Compound; Space group; System; Functional; Remark; Result
orthorhombic Nb-Pt compound NbPt; Pmma, No. 51; -; vdW-DF-cx; -; density of states within about 0.4 eV of the Fermi level 0.829 states/eV per atom
Sr2La2CoRh; C2/m; 2 + 2 superlattice; HSE06; -; density of states within about 0.4 eV of the Fermi level 0.712 states/eV per atom
Co4Ag; R-3m; -; HSE06; -; "density of states within about 0.4 eV of the Fermi level 0.457 states/eV per atom; spin polarisation near the Fermi level -55.49 %; largest spin moment on one atom 2.083 μB"
orthorhombic magnesium platinum silicide MgPt2Si2; Cmcm, No. 63; -; vdW-DF-C09; -; density of states within about 0.4 eV of the Fermi level 0.262 states/eV per atom
MgCdTe2; Pmmn; 4 + 4 superlattice; r²SCAN; -; density of states within about 0.4 eV of the Fermi level 0.307 states/eV per atom
ZrTaC2; R-3m; 2 + 2 superlattice; r²SCAN; -; "density of states within about 0.4 eV of the Fermi level 0.244 states/eV per atom; shear modulus (Hill average) 207.2 GPa; Young's modulus (Hill average) 499.2 GPa; Poisson's ratio (Hill average) 0.205; longitudinal speed of sound in a polycrystal 7.383 km/s; transverse speed of sound in a polycrystal 4.499 km/s"
LuScMn2Ru2Si2Ge2; P2; 2 + 2 superlattice; r²SCAN; -; "density of states within about 0.4 eV of the Fermi level 0.372 states/eV per atom; spin polarisation near the Fermi level 9.55 %; largest spin moment on one atom 3.240 μB"
orthorhombic Pd-Pt-In-Ga compound PdPtIn3Ga; Cmme, No. 67; 1 + 1 superlattice; r²SCAN; doubtful; density of states within about 0.4 eV of the Fermi level 0.333 states/eV per atom